First-principles data

Within DFT-r2SCAN, Mn7W2N9 (space group C2) (remark: the magnetic order is undecided) is found to have a net magnetic moment μ of 0.00 μB/atom.
TiMo2N4 (space group Pnnm) was studied in DFT-r2SCAN, where its net magnetic moment μ equals 0.00 μB/atom.
Within DFT-r2SCAN, Zn3MoO5 (space group P1) (remark: the magnetic order is undecided) is found to have a net magnetic moment μ of 0.03 μB/atom.
Within r²SCAN+rVV10, FeBi3 (space group Pnma) is found to have a net magnetic moment μ of 0.00 μB/atom.
Within DFT-r2SCAN, Ba4Mo2ReO12 (space group R-3m) is found to have a net magnetic moment μ of 0.00 μB/atom.
Within DFT-r2SCAN, AlB3O6 (space group C2/c) is found to have a net magnetic moment μ of 0.00 μB/atom.
Within r²SCAN+U+rVV10, TiO2(N2O4) (space group P-1) is found to have a net magnetic moment μ of 0.00 μB/atom.
Within r²SCAN+U, NiScO3 (space group Cmcm) is found to have a net magnetic moment μ of 0.00 μB/atom.